Compound, Symmetry, Method, Theoretical band gap Eg [eV]
MnFe3GeSi3, "R3, rhombohedral", DFT-r2SCAN, 0.00